First-principles data

At the r2SCAN+rVV10 with HSE06 band edges level, GeBi2Te4 on GaS (remark: this method failed a lab check: barrier for holes) shows a barrier height for holes going from the bottom layer to the top layer of -1.448 eV.

According to r2SCAN+rVV10 with HSE06 band edges, HfS$_2$(0001) on Cu$_2$HgSiS$_4$(010) has a barrier height for holes going from the film to the substrate of -1.06 eV and a barrier height for electrons going from the substrate to the film of -0.85 eV.

At the r2SCAN+rVV10 with HSE06 band edges level, AlF$_3$(01-12) on InSe(0001) [P-6m2] shows a barrier height for holes going from the film to the substrate of -7.78 eV and a barrier height for electrons going from the substrate to the film of 1.86 eV.

According to r2SCAN+rVV10 with HSE06 band edges, V(110) on rutile-type SnO$_2$(110) (remark: the interface didn't stay intact) has an n-type barrier height of 0.07 eV.

According to r2SCAN+rVV10, NiSi(001)/cubic C(100) (remark: this method failed a lab check: work of separation) has a work of separation (WoS) of 3.31 J m-2.

At the r2SCAN+rVV10 level, Al(001) on SiC(11−20) (4H type) shows an equilibrium interfacial distance d$_0$ of 1.91 Å.

At the r2SCAN+rVV10 level, Sn(100) on tungsten carbide-type MoC(10−10) shows an interfacial cleavage energy of 2.13 J m-2, an effective work of adhesion min(W$_{sep}$, 2γ_metal) of 1.19 J m-2, a wetting angle θ of 0 deg and an equilibrium interfacial distance d$_0$ of 2.12 Å.

At the r2SCAN with hybrid band edges level, amorphous Sc$_{0.6}$Ge$_{0.4}$O$_{1.7}$ deposited on 4H-SiC (remark: a learned potential made the glass) shows a barrier height for holes going from the semiconductor to the insulator of 2.313 eV.

According to r2SCAN+rVV10, CuPd(110) on N-ended Ta2N(−12−11) (ε-Fe2N structure) (remark: this method failed its lab check) has an interfacial cleavage energy of 3.30 J m-2, an effective work of adhesion min(W$_{sep}$, 2γ_metal) of 3.30 J m-2 and a wetting angle θ of 46 deg.

At the DFT-r2SCAN level, the sodium interstitial defect at the interface formed by Si$_{0.5}$Ge$_{0.5}$ on the (110) face of silicon (1.19×10¹⁴ per cm²) (remark: the alloy is an ordered stand-in) shows an energy of the interstitial configuration in the interior of silicon, measured from the primary interface site of 0.27 eV, a ΔE (main interface site → interfacial interstitial site) of 0.00 eV and an energy of the interstitial configuration in the interior of the Si$_{0.5}$Ge$_{0.5}$ layer, measured from the primary interface site of 0.00 eV.

According to r2SCAN+rVV10, I41/amd TiO2(112) on F-43m SiGe(110) has a work of separation (WoS) of 1.21 J m-2, a shortest interatomic distance across the interface of 1.65 Å and an interface dipole of 0.28 eV.

According to r2SCAN+rVV10, cubic CdS(111)A/Ge$_2$Sb$_2$Te$_5$(0001) has a work of separation (WoS) of 0.37 J m-2, a shortest interatomic distance across the interface of 3.14 Å and an interface dipole of 0.50 eV.

According to DFT-r2SCAN, Sr/amorphous HfO$_2$ (remark: a learned potential made the glass; this method failed a lab check: effective work function on HfO₂) has a WF_eff of 3.199 eV.

According to r2SCAN+rVV10 with HSE06 band edges, ScPt$_3$(100) on MgIn$_2$S$_4$(100) (remark: this method failed a lab check: a barrier's change between two metals on one substrate) has an n-type barrier height of 0.33 eV and a p-type barrier height of 2.39 eV.

According to r2SCAN+rVV10, Ti$_3$Al(0001)/Ag$_2$SeO$_4$(001) (remark: this method failed a lab check: work of separation) has a work of separation (WoS) of 6.42 J m-2.

At the r2SCAN+rVV10 level, I4/mmm TaNi2(001) on Fm-3m MgO(100) (remark: this method failed a lab check: work of separation) shows a work of separation (WoS) of 0.91 J m-2.

At the r2SCAN+rVV10 level, P4132 Mo3Al2C(110) on Fm-3m HfO2(110) shows a shortest interatomic distance across the interface of 1.75 Å and an interface dipole of 1.96 eV.

According to DFT-r2SCAN, amorphous SiO$_2$/largely crystalline HfO$_2$ with a mixed oxide layer of 50% Ge and 50% In (remark: a learned potential made the glass) has a shift in threshold voltage of -0.031 V, an extra thickness of 2.545 Å and an energy difference ΔE per cation relative to the parent oxide crystal of 0.391 eV.

At the r2SCAN+rVV10 with HSE06 band edges level, NaN$_3$(01-12) on BiTaO$_4$(010) shows a barrier height for holes going from the film to the substrate of 0.40 eV and a barrier height for electrons going from the substrate to the film of 1.43 eV.

At the r2SCAN+rVV10 level, Nb$_4$AlC$_3$(0001)/cubic GeTe(111) (remark: this method failed a lab check: work of separation) shows a work of separation (WoS) of 2.53 J m-2.

According to r2SCAN+rVV10, YH$_2$(110)/SnWO$_4$(010) (remark: this method failed a lab check: work of separation) has a work of separation (WoS) of 1.64 J m-2.

According to r2SCAN+rVV10, NbTe$_4$(100)/monoclinic ZrO$_2$(11-1) has a shortest interatomic distance across the interface of 3.12 Å and an interface dipole of -0.42 eV.

According to r2SCAN+rVV10 with HSE06 band edges, ZnAl$_2$O$_4$(110) on ZrGeTe$_4$(010) has a barrier height for holes going from the film to the substrate of -2.82 eV and a barrier height for electrons going from the substrate to the film of 2.58 eV.

At the r2SCAN+rVV10 level, BaSrTi$_2$O$_6$(110) [perovskite (100)]/Ge(100) shows a work of separation (WoS) of 1.07 J m-2, a shortest interatomic distance across the interface of 1.98 Å and an interface dipole of -0.36 eV.